[hybrid DFT (HSE06)] corundum (Al2O3), oxygen vacancy neighboring fluorine on the oxygen site (VO–FO), most favourable atomic arrangement for each defect charge (remark: not checked against measurements): lowest principal value of the force dipole tensor at defect charge q = +1, Fermi level at the top of the valence band (positive when it dilates the crystal) = -4.6 eV, elastic dipole tensor, middle principal component, q = +1, EF at VBM, positive if the defect expands the lattice = 0.0 eV, largest eigenvalue of the defect force-dipole tensor at charge +1, with the Fermi level at the valence band edge (positive when the defect expands the lattice) = 6.7 eV
[B2GP-PLYP-D3(BJ)//ωB97X-D3(BJ)] gas-phase dissociation HMe-amd → CH3NHCNCH3 + CH3, parent molecule: N,N'-dimethylacetamidine (remark: not checked against measurements): bond dissociation energy D_0 = 3.67 eV
[DFT-PBEsol] 2×1-reconstructed (100) face of silicon with one hydrogen atom chemisorbed on every dimer atom, band of the bend of CH bonded to two C and Ru (mixed with the C-C stretch of CH bonded to two C and Ru; the 4th highest in wavenumber of 6 such; 2 modes per cell) at the reacting site after the step Si-H* + RuCp2 → Si-Ru(C5H5)* + CpH, in-plane cell area of 1.2 nm² (remark: not checked against measurements; the product may have lower forms; rough, from few k-points): infrared intensity per cell, sum of the two in-plane polarizations = 21 km/mol
[HSE06 ΔSCF on r2SCAN geometries] InGaZnO4 in the amorphous state, O atom (neighbours Ga at 1.87 Å (which has 4 O), In at 2.16 Å (5 O), Zn at 2.26 Å (5 O), In at 2.34 Å (5 O); 2.39 Å from the defect) at an O vacancy (charge +2; the missing O was bonded to 3 In and 1 Zn; nearest metals Zn at 1.7 Å, In at 2.2 Å, In at 2.3 Å, Ga at 3.1 Å and Ga at 3.3 Å) (remark: not checked against measurements; a learned potential made the glass; includes a lasting rearrangement of the glass; without the cell's charged background, about 0.2 eV higher per unit of positive charge): EB(O 1s) − ⟨EB(O 1s, defect-free film)⟩ = 0.25 eV
[B3LYP-D4/C-PCM] breaking of the Si-O bond in Si(OH)3-OH with HF2⁻ as the aqueous etching species, 1 further explicit water, etchant at 1 mol/L, associative path (remark: this method missed its lab check; with so few waters the separated reactants lie too high, so the etchant seems too reactive): free energy difference at 25 °C between the two points that fix the ωB97M-V barrier (upper minus lower) = 47.9 kJ/mol
[RPBE//r2SCAN+rVV10] TiN(111) fully covered by F atoms sitting where the next N layer would be, reaction F* + aniline → NHPh* + HF, A = 0.93 nm² per cell (remark: not checked against measurements): adsorbed-product state energy with respect to the isolated reactants = 1.82 eV, reaction energy from the separated reactants to the separated products = 1.82 eV, desorption energy of the gaseous by-product = 0.00 eV
[RPBE-D3//r2SCAN+rVV10] EtOH adsorbed on a free monolayer of MoS2, with one top S in 16 missing, not dissociated, surface concentration 0.72E14 cm-2 (remark: not checked against measurements): adsorption energy, negative when adsorption is favourable = -0.35 eV
[LC-ωPBE-D3(BJ)/SMD//B3LYP-D4] cleavage of the Ge-O bond in the Ge model cluster GeH2(GeH3)-OH by aqueous HCl, 3 more waters included explicitly, 1 mol dm⁻³ etchant with its components already associated, proceeds associatively (remark: this method missed its lab check): activation free energy at 25 °C (largest rise from the reactants or any earlier minimum) = 23.4 kJ/mol, lg(k/s⁻¹) per bond from Eyring theory at 25 °C and c(preassociated etchant) = 1 mol/L = 8.7